DFT results

Crystal & System & Functional & Remark & Stable charge across the gap of amorphous In3GaZn2O8 [e] \\
\hline
hydrogen interstitial near the heterointerface of an amorphous HfO$_2$ film on amorphous In$_3$GaZn$_2$O$_8$ & 3.0 Å inside a-In$_3$GaZn$_2$O$_8$ from interface 1, O coordination number 1 (q = +1) and 2 (q = -1) & TASK & one site in one model; shallow levels aren't counted & 1 \\
V_O near the a-Al$_2$O$_3$/a-In$_3$GaZn$_2$O$_8$ interface & mixed Ga/Zn coordination (2 Ga, 1 Zn), 2.3 Å inside a-In$_3$GaZn$_2$O$_8$ from interface 1 & HSE06 & one site in one model; shallow levels aren't counted; includes a wider rearrangement of the stack; a lower structure may be missing & 2 \\